First-principles data

Formula & Space group & System & Method & Remark & Surface energy per unit area [J m-2] & measured \\
\hline
trigonal Te (10$\bar{1}$1) surface & P3$_{1}$21 & 12.6 Å film & DFT (PBEsol) & doubtful: the cells may differ in a second way, such as a distortion that only some of them made, so their differences needn't come from the stated change & 0.32 & - \\
Ga$_{5}$AlP$_{6}$ (010) surface & Cm & 17.5 Å film & revPBE+D3(BJ) & doubtful: it includes the strain energy of another functional's geometry & 1.12 & - \\
rock-salt NbC (110) surface & Fm$\bar{3}$m & 7.9 Å film & SevenNet-l3i5 (machine-learned potential) & - & 2.54 & NbC (Fm-3m): mean surface energy 2.35 J/m² \\
Be$_{2}$MgAs$_{2}$ (11$\bar{2}$0) surface & P$\bar{3}$m1 & 3.8 Å film & PET-OMAD-S (machine-learned potential) & - & 0.69 & - \\